At the r2SCAN + a Boltzmann size-effect model level, B2 rhodium aluminide (monocrystalline with (111) top facet, current flow along [10-1], zero surface specularity) (remark: not checked against measurements; its bulk resistivity comes from a calculation that missed its lab check) shows a line resistivity at 295 K (5 nm CD, aspect ratio 1) of 42.0 μΩ-cm, a line resistivity at 295 K (10 nm CD, aspect ratio 1) of 24.1 μΩ-cm and a line resistivity at 295 K (20 nm CD, aspect ratio 1) of 14.6 μΩ-cm.
According to CCSD(T)//ωB97X-D3(BJ), the gas-phase reaction e + RuBr(CO)3 → CO⁺ + RuBr(CO)2 + 2e (remark: not checked against measurements) has a thermodynamic threshold energy at 0 K of 15.22 eV.